Compound  Space group  Case  Functional  Result
cubic Y<sub>2</sub>RuPd  Fm-3m  99Ru Mössbauer spectrum  r2SCAN  Ru Mössbauer shift δ (w.r.t. Ru metal) -0.02 mm/s; nuclear quadrupole coupling constant of ruthenium 0.00 mm/s
Y4NiCu3  Pmm2  -  r2SCAN  E<sub>form</sub> -0.27 eV atom⁻¹
brownmillerite Sr<sub>2</sub>MnGaO<sub>5</sub>  -  -  r2SCAN+U shifted to the HSE06 gap  index of refraction along a at a wavelength of 589 nm 1.92; index of refraction for b-polarized light (589 nm) 2.05; index of refraction along c at a wavelength of 589 nm 2.02
Mg8Pt2Ga  C2/m  -  r2SCAN  wavelength of the dip in reflectivity 720 nm; reflectance at the local minimum of the reflection spectrum 69 %
monoclinic Ca<sub>2</sub>CoGe<sub>2</sub>  C2/m  -  r2SCAN  plasma frequency ω<sub>p</sub> 1.44 eV; rms Fermi velocity ⟨v_F²⟩^(1/2) 2.23 ×10⁵ m/s; ρ·λ 57.9 ×10⁻¹⁶ Ω m²; minimum plasma frequency 1.02 eV; ω<sub>p</sub>,max 1.68 eV; product of resistivity and electron mean free path along the most favourable axis 44.3 ×10⁻¹⁶ Ω m²
hexagonal SrGa<sub>2</sub>  P6/mmm  -  r2SCAN  abs(C<sub>Q</sub>) for Ga 16.0 MHz; highest Ga NQR frequency 8.02 MHz
tetragonal Sc<sub>4</sub>RuPt<sub>3</sub>  P4/mmm  -  r2SCAN  intensity reflection coefficient at 450 nm 33 %; intensity reflection coefficient at 550 nm 44 %; intensity reflection coefficient at 633 nm 60 %; intensity reflection coefficient at 650 nm 63 %
rhombohedral RbEuCl<sub>3</sub>  R3c  -  r2SCAN+rVV10  effective mass of electrons 0.46 mₑ
tetragonal Cr<sub>3</sub>RuRh<sub>2</sub>  P4/mmm  -  r2SCAN  Re(ε) at 633 nm -16; imaginary part of the dielectric function at 633 nm 25
orthorhombic Mn(HF<sub>2</sub>)<sub>2</sub>  Fddd  -  r2SCAN+U shifted to the HSE06 gap  refractive index in the long-wavelength limit 1.45; ion-clamped dielectric constant 2.11; RI at 589 nm 1.46; birefringence Δn at long wavelengths 0.061; birefringence at a wavelength of 589 nm 0.062; Abbe number V<sub>d</sub> 98
tetragonal CsNa<sub>2</sub>SbO<sub>4</sub>  I-42m  -  HSE06  calculated minimum direct energy gap 4.26 eV; calculated band gap including spin-orbit coupling 4.20 eV; calculated smallest direct gap including spin–orbit coupling (SOC) 4.20 eV
Ag3OsCl2F6  C2/m  -  r2SCAN  convex hull distance ΔE<sub>hull</sub> 4 meV per atom; cohesive energy 3.50 eV atom⁻¹; density ρ 5.44 g/cc; ΔE<sub>f</sub> with SOC -1.447 eV atom⁻¹
orthorhombic Sr<sub>2</sub>CuF<sub>6</sub>  Pba2  -  HSE06  highest Cu on-site moment magnitude within atom-centered spheres 0.83 μB
monoclinic Tl<sub>2</sub>Mn<sub>2</sub>SbSe<sub>6</sub>  C2/m  -  r2SCAN+rVV10  plasma frequency ω<sub>p</sub> 2.14 eV; rms Fermi velocity ⟨v_F²⟩^(1/2) 3.42 ×10⁵ m/s; ρ·λ 40.6 ×10⁻¹⁶ Ω m²; minimum plasma frequency 1.66 eV; ω<sub>p</sub>,max 2.70 eV; product of resistivity and electron mean free path along the most favourable axis 28.0 ×10⁻¹⁶ Ω m²
orthorhombic Sc<sub>6</sub>Zn<sub>5</sub>In  Immm  -  r2SCAN  intensity reflection coefficient at 450 nm 47 %; intensity reflection coefficient at 550 nm 49 %; intensity reflection coefficient at 633 nm 53 %; intensity reflection coefficient at 650 nm 53 %
MnTaMoO6  P42nm  -  r2SCAN+U  E<sub>form</sub> -2.49 eV atom⁻¹